DFT results

Compound  Space group  System  Functional  Remark  Result
beta-Ga2O3  C2/m  In on Ga's site next to interstitial O, in its lowest form at each charge  DD-r²SCAN  not checked against measurements  lowest principal value of the force dipole tensor at defect charge q = -2, Fermi level at the top of the valence band (positive when it dilates the crystal) 6.4 eV; intermediate principal component of the defect elastic dipole in charge state -2, Fermi energy at the valence-band maximum, positive for a defect that expands the host 24.4 eV; maximum eigenvalue of the elastic dipole tensor P_ij for q = -2 and E_F = E_VBM (positive = expansive) 27.4 eV
theta-Al2O3  C2/m  Ga on Al's site next to Hf on Al's site, in its lowest form at each charge  r²SCAN  not checked against measurements  lowest principal value of the force dipole tensor at defect charge q = -1, Fermi level at the top of the valence band (positive when it dilates the crystal) 10.9 eV; intermediate principal component of the defect elastic dipole in charge state -1, Fermi energy at the valence-band maximum, positive for a defect that expands the host 14.3 eV; maximum eigenvalue of the elastic dipole tensor P_ij for q = -1 and E_F = E_VBM (positive = expansive) 28.5 eV
ordered Hf0.5Zr0.5O2  Pc, no. 7  Si–Mg defect pair (Si_{Hf}–Mg_{Hf}), atomically ordered alloy, global-minimum geometry for each charge state q  HSE06  not checked against measurements  lowest principal value of the force dipole tensor at defect charge q = -2, Fermi level at the top of the valence band (positive when it dilates the crystal) 4.5 eV; intermediate principal component of the defect elastic dipole in charge state -2, Fermi energy at the valence-band maximum, positive for a defect that expands the host 8.5 eV; maximum eigenvalue of the elastic dipole tensor P_ij for q = -2 and E_F = E_VBM (positive = expansive) 16.9 eV
wurtzite GaN  -  Sc–F defect pair (Sc_{Ga}–F_{N}), most stable configuration of each charge state  HSE06  not checked against measurements  algebraically smallest eigenvalue of P_ij, the elastic dipole tensor, in the 0 charge state (positive if the crystal expands) 9.3 eV; second-largest principal component of the elastic dipole tensor for charge state 0 (positive if the defect expands the lattice) 11.1 eV; largest eigenvalue of the defect force-dipole tensor at charge 0 (positive when the defect expands the lattice) 15.9 eV
monoclinic HfO2  -  Y–Ti defect pair (Y_{Hf}–Ti_{Hf}), most stable configuration of each charge state  r²SCAN  not checked against measurements  lowest principal value of the force dipole tensor at defect charge q = -1, Fermi level at the top of the valence band (positive when it dilates the crystal) -0.5 eV; intermediate principal component of the defect elastic dipole in charge state -1, Fermi energy at the valence-band maximum, positive for a defect that expands the host 3.4 eV; maximum eigenvalue of the elastic dipole tensor P_ij for q = -1 and E_F = E_VBM (positive = expansive) 8.4 eV
alpha-quartz GeO2  -  P–N defect pair (P_{Ge}–N_{O}), most stable configuration of each charge state  DD-r²SCAN  the pair may not be bound; the supercell may bias an open shell's anisotropy; not checked against measurements  lowest principal value of the force dipole tensor at defect charge q = +1, Fermi level at the top of the valence band (positive when it dilates the crystal) -3.0 eV; intermediate principal component of the defect elastic dipole in charge state +1, Fermi energy at the valence-band maximum, positive for a defect that expands the host -2.9 eV; maximum eigenvalue of the elastic dipole tensor P_ij for q = +1 and E_F = E_VBM (positive = expansive) -0.6 eV
4H-CSi  P63mc, no. 186  Ti–Cl defect pair (Ti_{Si}–Cl_{C}), most stable configuration of each charge state  DD-r²SCAN  not checked against measurements  lowest principal value of the force dipole tensor at defect charge q = +3, Fermi level at the top of the valence band (positive when it dilates the crystal) 0.9 eV; intermediate principal component of the defect elastic dipole in charge state +3, Fermi energy at the valence-band maximum, positive for a defect that expands the host 31.2 eV; maximum eigenvalue of the elastic dipole tensor P_ij for q = +3 and E_F = E_VBM (positive = expansive) 31.2 eV
c-Si  -  Sn–Au defect pair (Sn_{Si}–Au_{Si}), most stable configuration of each charge state  DD-r²SCAN  the spin is unsure  lowest principal value of the force dipole tensor at defect charge q = +1, Fermi level at the top of the valence band (positive when it dilates the crystal) 2.3 eV; intermediate principal component of the defect elastic dipole in charge state +1, Fermi energy at the valence-band maximum, positive for a defect that expands the host 3.8 eV; maximum eigenvalue of the elastic dipole tensor P_ij for q = +1 and E_F = E_VBM (positive = expansive) 19.0 eV
α-quartz SiO2  P3221  S on O's site next to interstitial F, in its lowest form at each charge  r²SCAN  the supercell may bias an open shell's anisotropy; not checked against measurements  algebraically smallest eigenvalue of P_ij, the elastic dipole tensor, in the 0 charge state (positive if the crystal expands) 5.0 eV; second-largest principal component of the elastic dipole tensor for charge state 0 (positive if the defect expands the lattice) 8.3 eV; largest eigenvalue of the defect force-dipole tensor at charge 0 (positive when the defect expands the lattice) 15.2 eV
rock-salt MgO  -  N–Li defect pair (N_{O}–Li_{Mg}), most stable configuration of each charge state  HSE06  the supercell may bias an open shell's anisotropy; not checked against measurements  lowest principal value of the force dipole tensor at defect charge q = -1, Fermi level at the top of the valence band (positive when it dilates the crystal) 3.2 eV; intermediate principal component of the defect elastic dipole in charge state -1, Fermi energy at the valence-band maximum, positive for a defect that expands the host 3.6 eV; maximum eigenvalue of the elastic dipole tensor P_ij for q = -1 and E_F = E_VBM (positive = expansive) 3.6 eV
Si2N2O  Cmc21  N on O's site next to N on O's site, in its lowest form at each charge  r²SCAN  not checked against measurements  lowest principal value of the force dipole tensor at defect charge q = +2, Fermi level at the top of the valence band (positive when it dilates the crystal) 0.8 eV; intermediate principal component of the defect elastic dipole in charge state +2, Fermi energy at the valence-band maximum, positive for a defect that expands the host 2.5 eV; maximum eigenvalue of the elastic dipole tensor P_ij for q = +2 and E_F = E_VBM (positive = expansive) 15.3 eV
wurtzite ZnO  P63mc  Pt on Zn's site, in its lowest form at each charge  r²SCAN  the spin is unsure; not checked against measurements  algebraically smallest eigenvalue of P_ij, the elastic dipole tensor, in the 0 charge state (positive if the crystal expands) 1.7 eV; second-largest principal component of the elastic dipole tensor for charge state 0 (positive if the defect expands the lattice) 7.4 eV; largest eigenvalue of the defect force-dipole tensor at charge 0 (positive when the defect expands the lattice) 14.3 eV